At the r²SCAN molecular dynamics level, the recoil ejection of AlCl from the surface of chlorinated α-Al2O3(0001), with 5.1 terminal Cl and 5.1 bridging OH per nm² (kick along the outward normal to the group fragment of 1 Al and 1 Cl as a whole, which has 3 Al-O bonds to the surface and whose Al lies 2.09 Å below the highest atom, 1.37 nm² cell at 0 K, one trajectory after a recoil of 20.64 eV) shows a kinetic energy of the fragment of 1 Al and 1 Cl along the normal (at 65.26 fs) of 5.44 eV. At the r²SCAN molecular dynamics level, the recoil ejection of AlCl from the surface of Cl/Al(111) at a coverage of 10.9 atoms/nm² (kick along the outward normal to the group fragment of 1 Al and 1 Cl as a whole with ligands that it shared with its neighbours, which has 7 Al-Al and 1 Cl-Al bonds to the surface and whose Al lies 5.66 Å below the highest atom, 0.83 nm² cell at 0 K, one trajectory after a recoil of 3.125 eV) shows a kinetic energy of the fragment of 1 Al and 1 Cl along the normal (at 17.06 fs) of 2.65 eV, a kinetic energy of the fragment of 1 Al and 1 Cl along the normal (at 36.17 fs) of 2.06 eV, a kinetic energy of the fragment of 1 Al and 1 Cl along the normal (at 57.13 fs) of 1.62 eV, a kinetic energy of the fragment of 1 Al and 1 Cl along the normal (at 81.34 fs) of 1.20 eV, a kinetic energy of the fragment of 1 Al and 1 Cl along the normal (at 111.74 fs) of 0.78 eV and a kinetic energy of the fragment of 1 Al and 1 Cl along the normal (at 145.71 fs) of 0.47 eV.